Computed values

scalar-relativistic ωB97M-V run on isolated neutral P–I atom pair, zero of energy at infinitely separated atoms, lowest electronic state obtained (remark: not checked against measurements) finished: interatomic potential energy U(r) at r = 0.6 Å = 874.7 eV, interatomic potential energy U(r) at r = 0.7 Å = 530.0 eV, interatomic potential energy U(r) at r = 0.8 Å = 329.3 eV, interatomic potential energy U(r) at r = 0.9 Å = 214.0 eV, interatomic potential energy U(r) at r = 1 Å = 144.3 eV, interatomic potential energy U(r) at r = 1.1 Å = 99.19 eV
scalar-relativistic r2SCAN run on an isolated pair of neutral Al and Pd atoms, lowest electronic state found, relative to the separate atoms (remark: not checked against measurements) finished: interatomic potential energy U(r) at r = 1.8 Å = -1.547 eV, interatomic potential energy U(r) at r = 2 Å = -2.961 eV